formula	symmetry	theory	result
RbPdIrO6	P312	r2SCAN	saturation magnetization 0.16 T; spin polarization of the density of states at the Fermi level 100 %
Zr6Cu16Al7	Fm-3m	r2SCAN	G-modulus 84.8 GPa; elastic modulus 212 GPa; Poisson ratio (ν) 0.25; crystallographic density D_x 6.97 g/cc; bulk modulus under hydrostatic loading 142 GPa; Ranganathan–Ostoja-Starzewski anisotropy index 0.04
Sr8Cu2Au	C2/m	r2SCAN	number of electrons in occupied 3d states per Cu atom 9.9; band center ε_3d − E_F of occupied Cu states -3.08 eV; number of electrons in occupied 5d states per Au atom 9.9; band center ε_5d − E_F of occupied Au states -5.00 eV
MoIrPt intermetallic	Imm2	r2SCAN	G-modulus 168 GPa; elastic modulus 427 GPa; Poisson ratio (ν) 0.27; crystallographic density D_x 18 g/cc; bulk modulus under hydrostatic loading 312 GPa; Ranganathan–Ostoja-Starzewski anisotropy index 0.57